Formula; Symmetry; Case; Functional; Remark; Result; experiment
Ag₃Cu₄; Cm; (010)-oriented surface, 6.9 Å film; HSE; doubtful: it includes the strain energy of another functional's geometry; surface energy 1.1 J m-2; -
Mg3Y2Au4; P-3m1; (0001) surface, 9.5 Å film; r²SCAN; -; surface energy 0.7 J m-2; -
MgSc2VO6; P1; neutral Ar interstitial, 30-atom cell; r²SCAN; -; "cell spin magnetic moment 3 Bohr magnetons; maximum atom-resolved spin moment 0.816 Bohr magnetons"; -
CsAu₂As; Cmcm; -; GGA-PBEsol; -; effective mass of electrons 0.18 m₀; -
Ni₂Cu₃Al₃; P6̄2m; point defect Ga_Al, 1 in 9; HSE; -; density of states within about 0.4 eV of the Fermi energy 0.217 states/eV per atom; -
Al₃B₂As₅; Imm2; (100)-oriented surface, 3.7 Å film; r²SCAN; -; surface energy 0.6 J m-2; -
chalcopyrite CuInS2; I-42d; Ta substituting for Cu, 1 in 8; r2SCAN+D3(BJ); doubtful: the moment doesn't fit the electron count, so bands are partly filled on this k-mesh; "cell spin magnetic moment 1.037 Bohr magnetons; maximum atom-resolved spin moment 0.593 Bohr magnetons"; -
In₄GaAlSb₆; C2; point defect Sn_In (site 1 of 4), 8.33% Sn; r²SCAN; doubtful: the cells may differ in a second way, such as a distortion that only some of them made, so their differences needn't come from the stated change; "unit-cell edge length a 8.141 Å; lattice parameter b 24.44 Å; lattice constant c 3.184 Å; ⟨d⟩ from the doped site to its 6 NNs 3.078 Å; relative change in mean atomic volume 0.392 %"; -
Ta3WMo8; P1; neutral Ta vacancy (site 2 of 3), 24-atom cell; BEEF-vdW; -; density of states within about 0.4 eV of the Fermi energy 0.692 states/eV per atom; -
Ta₃NbC₂N₂; P6̄m2; (112̄0)-oriented surface, 6.0 Å film; r²SCAN; -; "mean nearest-neighbour distance 2.089 Å; slab thickness between the outermost nuclei 4.397 Å; minimum interatomic distance 2.012 Å"; -
Sc₂MnPd₉; P4/mmm; point defect Lu_Sc, 1 in 4; r²SCAN; -; substitution energy E_sub -0.1 eV; -
MgCd2Zn4S7; Cm; Cl substituting for S (site 6 of 7), 1 in 14; HSE; -; substitution energy E_sub 1.5 eV; -
Y₃PBi₂; P3̄m1; (101̄0)-oriented surface, 14.6 Å film; PET-OMAD-S (machine-learned potential); -; surface energy 1.2 J m-2; -
BaAgVTe₃; P2₁/m; (010)-oriented surface, 8.5 Å film; GGA-PBEsol; -; net magnetization 0.3 μ_B/atom; -
ZnGeO3; Pnma; (100) surface, 5.1 Å film; vdW-DF-C09; -; computed direct band gap 1.569 eV; -
MgV₂HfO₆; R3; -; GGA-PBEsol; -; maximum atom-resolved spin moment 1.585 Bohr magnetons; -
B2NP; P-4m2; -; PET-OMat-S (machine-learned potential); -; min. optical phonon freq. at Γ (imag. as negative) 253.8 cm^-1; -
Ca₄Ni; R3̄m; -; GGA-PBEsol; -; density of states within about 0.4 eV of the Fermi energy 0.708 states/eV per atom; -
RbMnAs; P4/nmm; point defect Mn_As (q = 0), 24-atom cell, from the pure elements; GGA-PBEsol; doubtful: this method may have relaxed the cell to another structure than the given one; defect formation energy 4.7 eV; -
MgZrPtAg; F4̄3m; point defect Hf_Zr, 1 in 8; r²SCAN; -; density of states within about 0.4 eV of the Fermi energy 0.592 states/eV per atom; -
BaH₄O₂Br₂; C2/c; -; r2SCAN+D3(BJ)-ATM; -; computed energy gap 5.2 eV; -
La₂TiIr₃Si₄; P4̄m2; -; r²SCAN; -; "unit-cell edge length a 4.188 Å; lattice constant c 10.37 Å"; -
LaGaAl; P6₃/mmc; point defect Si_Al, 1 in 8; GGA-PBEsol; -; substitution energy E_sub -0.6 eV; -
NdAl₂Ge₂; P3̄m1; (112̄0)-oriented surface, 4.2 Å film; GGA-PBEsol; doubtful; density of states within about 0.2 eV of the Fermi energy 1.426 states/eV per atom; -
antiperovskite Sc3InN; Pm-3m; Be substituting for In, 1 in 8; r²SCAN; -; substitution energy E_sub 1.7 eV; -
Cu₇Si; Fm3̄m; point defect V_Cu (q = 0) (next to 12 Cu), 32-atom cell, Si-rich; HSE; doubtful: it includes the strain energy of another functional's geometry; defect formation energy 0.4 eV; -
NiAg₂Al₅; R3m; (112̄0)-oriented surface, 5.7 Å film; HSE; doubtful: the cells may differ in a second way, such as a distortion that only some of them made, so their differences needn't come from the stated change; density of states within about 0.2 eV of the Fermi energy 0.314 states/eV per atom; -
TaNb₃O₁₀; P1; point defect V_O (q = 0) (site 9 of 10), 28-atom cell, from the pure elements; SevenNet-0 (machine-learned potential); -; defect formation energy 5.2 eV; -
CdHg4S5; Cm; (010) surface, 4.2 Å film; PET-MAD-S 1.6 (machine-learned potential); -; surface energy 0.2 J m-2; -
HfTa2Co4Ge2Si2; Immm; -; r2SCAN+rVV10; doubtful: it includes the strain energy of another functional's geometry; formation energy from the elements -0.5 eV per atom; -
Nb₂O₅; P1̄; point defect Ni_Nb, 1 in 8; HSE; doubtful; computed maximum bandgap in the neighbourhood of the Fermi energy 0.835 eV; undoped Nb2O5 (phase not stated): band gap = 3.4 eV (approximate)
YZnGe; P6₃/mmc; -; r²SCAN; -; "unit-cell edge length a 4.190 Å; lattice constant c 15.89 Å"; -